Simulation summary

B2 In1 Ta3 (P6_3/mmc)
functional: DFT (r2SCAN)
quadrupole coupling size (B): 0.262 MHz
highest NQR line (B): 0.131 MHz

Co2 P2 Y1 (P-3m1)
functional: DFT (r2SCAN)
width of hyperbolic range: 0.00 eV
mean interband ε2 from 800 to 2500 nm: 20

H1 K1 O8 P2 Zn2 (P-1)
functional: DFT (r2SCAN)
elastic constant (C24): 5.8 GPa
elastic constant (C25): -1.7 GPa
elastic constant (C26): 5.8 GPa
elastic constant (C34): 2.2 GPa
elastic constant (C35): 3.5 GPa
elastic constant (C36): 0.9 GPa

As1 Bi1 Pd5 (P4/mmm)
functional: DFT (r2SCAN)
plasma frequency: 4.40 eV
rms Fermi velocity: 4.23 ×10⁵ m/s
resistivity times mean free path: 12.8 ×10⁻¹⁶ Ω m²
lowest plasma frequency: 4.29 eV
highest plasma frequency: 4.45 eV
resistivity times mean free path along best axis: 11.8 ×10⁻¹⁶ Ω m²

As1 Cs1 F6 Fe1 (C2)
functional: r2SCAN+U
mean electron mass: 1.70 m_e

Cu1 Mo1 Rh1 (Imm2)
functional: DFT (r2SCAN)
interband ε2 (0.5 eV): 52
interband ε2 (0.75 eV): 56
interband ε2 (1 eV): 47
interband ε2 (1.25 eV): 37
interband ε2 (1.5 eV): 28
interband ε2 (2 eV): 31

Ag4 In3 Sn1 (Pmm2), 119Sn Mössbauer spectrum
functional: DFT (r2SCAN)
isomer shift against CaSnO3 or SnO2 (Sn): 2.55 mm/s
quadrupole splitting (Sn): -0.53 mm/s
field gradient Vzz (Sn): 6.33 ×10²¹ V/m²
field gradient's asymmetry (Sn): 0.21

Co2 Ga2 Zn1 (P4/mbm)
functional: DFT (r2SCAN)
states at the Fermi level: 0.25 per eV per atom

Ca1 Ga1 La1 Pd1 (Amm2)
functional: DFT (r2SCAN)
plasma frequency: 3.36 eV
rms Fermi velocity: 3.65 ×10⁵ m/s
resistivity times mean free path: 16.9 ×10⁻¹⁶ Ω m²
lowest plasma frequency: 2.89 eV
highest plasma frequency: 3.61 eV
resistivity times mean free path along best axis: 14.9 ×10⁻¹⁶ Ω m²

B7 Tb3 W1 (Cmcm)
functional: DFT (r2SCAN)
permittivity at 633 nm (ε1): 7.7
permittivity at 633 nm (ε2): 14

B6 Mg4 O12 S1 (I-43m)
functional: DFT (r2SCAN)
mean electron mass: 0.52 m_e

Cd2 Nb1 O6 Sc1 (P2_1/c)
functional: DFT (r2SCAN)
nearest neighbours (Nb–O): 1.99 Å
nearest neighbours (Sc–O): 2.09 Å
nearest neighbours (Cd–O): 2.26 Å

K1 Na11 (P6/mmm)
functional: DFT (r2SCAN)
electrons per atom (filled shells, K 3p): 6.0
band centre from the Fermi level (filled shells, K 3p): -16.18 eV

As4 Mn1 Sr4 (P4_2/nmc)
functional: r2SCAN+rVV10
net moment: 0.33 μB/atom

Ti2NiIr (Fmmm)
functional: DFT (r2SCAN)
reflectance (450 nm): 52 %
reflectance (550 nm): 46 %
reflectance (633 nm): 46 %
reflectance (650 nm): 47 %

Ce3 In1 Pd1 Pt2 Sn2 (Amm2)
functional: DFT (r2SCAN)
field gradient Vzz (Pd): -1.41 ×10²¹ V/m²
field gradient's asymmetry (Pd): 0.04
quadrupole coupling size (Pd): 22.4 MHz
highest NQR line (Pd): 6.73 MHz
field gradient Vzz (In): 5.57 ×10²¹ V/m²
field gradient's asymmetry (In): 0.15

Ag5Zn2Ga12 (C2/m)
functional: DFT (r2SCAN)
volume: 18.6 Å³/atom

C3 Sc1 W2 Y1 (Cm)
functional: DFT (r2SCAN)
energy of formation: -0.44 eV/atom

L10 NiPt (P4/mmm)
functional: hybrid DFT (HSE06)
computed band gap: 0.00 eV
measured: Pt0.5Ni0.5 (alloy, disordered fcc, Fm-3m): band gap 0 eV (a metal, no gap)

Ag2 As1 Ba1 Sb1 (P4/nmm)
functional: r2SCAN+rVV10
resistivity times mean free path along worst axis: 67.0 ×10⁻¹⁶ Ω m²

Li2TlSbBr6 (R-3)
functional: r2SCAN shifted to the HSE06 gap+SOC
refractive index at 589 nm (across c): 2.28
refractive index at 589 nm (along c): 2.32

N7 Si4 Sr1 Yb1 (P6_3mc)
functional: DFT (r2SCAN)
electrons per atom (filled shells, Yb 5d): 1.4
band centre from the valence band top (filled shells, Yb 5d): -3.30 eV
electrons per atom (filled shells, Yb 4f): 13.1
band centre from the valence band top (filled shells, Yb 4f): -1.64 eV
electrons per atom (filled shells, Si 3p): 1.1
band centre from the valence band top (filled shells, Si 3p): -5.09 eV

Pd3AuZn6 (P21/m)
functional: DFT (r2SCAN)
energy of formation: -0.41 eV/atom

Co1 Ga1 Rh1 S4 (P4_122)
functional: DFT (r2SCAN)
electrons per atom (filled shells, Co 3d): 7.7
band centre from the Fermi level (filled shells, Co 3d): -1.92 eV
electrons per atom (filled shells, Ga 4s): 1.0
band centre from the Fermi level (filled shells, Ga 4s): -8.48 eV
electrons per atom (filled shells, Ga 4p): 1.7
electrons per atom (filled shells, Rh 4d): 7.8